Simulation summary

formula; symmetry; observed; functional; result
triclinic C₃₂H₂₂As₂N₄O₂; P1̄; -; r2SCAN+rVV10 shifted to the HSE06 gap; "long-wavelength refractive index 1.85; electronic part of the relative permittivity (ε_el) 3.43; n at 589 nm 1.91; long-wavelength birefringence 0.334; Δn(589 nm) 0.378; ν_d 21"
orthorhombic Ra₂CeS₄; Pbam; -; r2SCAN+rVV10 shifted to the HSE06 gap; "long-wavelength refractive index 2.31; electronic part of the relative permittivity (ε_el) 5.35; n at 589 nm 2.54; long-wavelength birefringence 0.083; Δn(589 nm) 0.170; energy at which direct absorption first reaches 1 per micrometre 2.52 eV"
monoclinic ordered Sn₀.₅Ge₀.₅S; P2₁/m; -; r2SCAN+rVV10 shifted to the HSE06 gap; "long-wavelength refractive index 3.37; electronic part of the relative permittivity (ε_el) 11.4; n at 589 nm 4.14; long-wavelength birefringence 0.178; Δn(589 nm) 0.289; energy at which direct absorption first reaches 1 per micrometre 1.64 eV"
triclinic C₁₄H₁₀O₂; P1̄; -; r2SCAN+rVV10 shifted to the HSE06 gap; "long-wavelength refractive index 1.88; electronic part of the relative permittivity (ε_el) 3.54; n at 589 nm 1.97; long-wavelength birefringence 0.579; Δn(589 nm) 0.684; ν_d 12"
C16H10CdN6S2; P-1; -; r2SCAN+rVV10 shifted to the HSE06 gap; "long-wavelength refractive index 1.96; electronic part of the relative permittivity (ε_el) 3.83; n at 589 nm 2.05; long-wavelength birefringence 0.672; Δn(589 nm) 0.807; ν_d 13"
tetragonal Rb₂KV₂F₇; I4/mmm; -; r2SCAN+U shifted to the HSE06 gap; "long-wavelength refractive index 1.50; electronic part of the relative permittivity (ε_el) 2.25; n at 589 nm 1.51; long-wavelength birefringence 0.002; Δn(589 nm) 0.002; ν_d 70"
CaTe2O5; P21/c; -; r2SCAN shifted to the HSE06 gap; "long-wavelength refractive index 1.91; electronic part of the relative permittivity (ε_el) 3.66; n at 589 nm 1.96; long-wavelength birefringence 0.113; Δn(589 nm) 0.126; ν_d 28"
monoclinic indium(III) chloride; C2/m; -; r2SCAN+rVV10 shifted to the HSE06 gap; "long-wavelength refractive index 1.82; electronic part of the relative permittivity (ε_el) 3.33; n at 589 nm 1.86; long-wavelength birefringence 0.022; Δn(589 nm) 0.024; ν_d 35"
monoclinic Fe(OH)Br; C2/m; -; r2SCAN+U+rVV10 shifted to the HSE06 gap; "long-wavelength refractive index 1.92; electronic part of the relative permittivity (ε_el) 3.70; n at 589 nm 1.97; long-wavelength birefringence 0.030; Δn(589 nm) 0.036; ν_d 29"
triclinic Li₃Ni(BO₃)₂; P1̄; -; r2SCAN+U shifted to the HSE06 gap; "long-wavelength refractive index 1.83; electronic part of the relative permittivity (ε_el) 3.34; n at 589 nm 1.94; long-wavelength birefringence 0.290; Δn(589 nm) 0.416; ν_d 7.0"
monoclinic titanium(IV) carbonate; P2₁/c; -; r2SCAN shifted to the HSE06 gap; "long-wavelength refractive index 1.91; electronic part of the relative permittivity (ε_el) 3.64; n at 589 nm 1.98; long-wavelength birefringence 0.252; Δn(589 nm) 0.271; ν_d 17"
Sr2ScAsO6; Fm-3m; -; r2SCAN shifted to the HSE06 gap; "long-wavelength refractive index 1.93; electronic part of the relative permittivity (ε_el) 3.71; n at 589 nm 1.95; ν_d 48; energy at which direct absorption first reaches 1 per micrometre 6.30 eV; computed excess of the optical onset over the energy gap 1.06 eV"
monoclinic Na₂UPuBr₈; P2/m; -; r2SCAN+U shifted to the HSE06 gap; "long-wavelength refractive index 1.80; electronic part of the relative permittivity (ε_el) 3.25; n at 589 nm 1.77; long-wavelength birefringence 0.122; Δn(589 nm) 0.114; energy at which direct absorption first reaches 1 per micrometre 1.72 eV"
CuNpCl6; C2/m; -; r2SCAN+rVV10 shifted to the HSE06 gap; "long-wavelength refractive index 1.98; electronic part of the relative permittivity (ε_el) 3.90; n at 589 nm 2.13; long-wavelength birefringence 0.181; Δn(589 nm) 0.340; energy at which direct absorption first reaches 1 per micrometre 2.53 eV"
matlockite (PbClF); P4/nmm; refractive index 2.1 (matlockite, at 589 nm); r2SCAN shifted to the HSE06 gap + spin-orbit coupling; "long-wavelength refractive index 2.11; electronic part of the relative permittivity (ε_el) 4.43; n at 589 nm 2.18; long-wavelength birefringence 0.115; Δn(589 nm) 0.134; ν_d 22"
Cs3GeAsSe5; P21/c; -; r2SCAN+rVV10 shifted to the HSE06 gap; "long-wavelength refractive index 2.26; electronic part of the relative permittivity (ε_el) 5.11; n at 589 nm 2.45; long-wavelength birefringence 0.176; Δn(589 nm) 0.254; ν_d 7.1"
alpha-europium(II) metaborate; -; -; r2SCAN shifted to the HSE06 gap; "long-wavelength refractive index 1.72; electronic part of the relative permittivity (ε_el) 2.97; n at 589 nm 1.77; long-wavelength birefringence 0.046; Δn(589 nm) 0.028; energy at which direct absorption first reaches 1 per micrometre 3.55 eV"
orthorhombic CaGeF₄; Amm2; -; r2SCAN shifted to the HSE06 gap; "long-wavelength refractive index 1.65; electronic part of the relative permittivity (ε_el) 2.71; n at 589 nm 1.67; long-wavelength birefringence 0.030; Δn(589 nm) 0.029; ν_d 39"
monoclinic C₁₄H₂₀CoSi₂; P2₁; -; r2SCAN+rVV10 shifted to the HSE06 gap; "long-wavelength refractive index 1.75; electronic part of the relative permittivity (ε_el) 3.05; n at 589 nm 1.78; long-wavelength birefringence 0.008; Δn(589 nm) 0.012; energy at which direct absorption first reaches 1 per micrometre 4.27 eV"
monoclinic CsNaZnH₄; P2₁/m; -; r2SCAN shifted to the HSE06 gap; "long-wavelength refractive index 1.75; electronic part of the relative permittivity (ε_el) 3.05; n at 589 nm 1.79; long-wavelength birefringence 0.016; Δn(589 nm) 0.016; ν_d 24"
rhombohedral K₃AuS₂; R3̄c; -; r2SCAN+rVV10 shifted to the HSE06 gap; "long-wavelength refractive index 1.91; electronic part of the relative permittivity (ε_el) 3.66; n at 589 nm 1.99; long-wavelength birefringence 0.311; Δn(589 nm) 0.366; ν_d 16"
CsK2TaO4; I-42m; -; r2SCAN shifted to the HSE06 gap; "long-wavelength refractive index 1.67; electronic part of the relative permittivity (ε_el) 2.79; n at 589 nm 1.69; long-wavelength birefringence 0.005; Δn(589 nm) 0.005; ν_d 46"
monoclinic BaMgSiS₄; P2₁/m; -; r2SCAN shifted to the HSE06 gap; "long-wavelength refractive index 2.18; electronic part of the relative permittivity (ε_el) 4.74; n at 589 nm 2.25; long-wavelength birefringence 0.058; Δn(589 nm) 0.063; ν_d 21"
rhombohedral Mg₂AsI; R3̄m; -; r2SCAN+rVV10 shifted to the HSE06 gap; "long-wavelength refractive index 2.64; electronic part of the relative permittivity (ε_el) 6.96; n at 589 nm 2.93; long-wavelength birefringence 0.011; Δn(589 nm) 0.020; energy at which direct absorption first reaches 1 per micrometre 2.07 eV"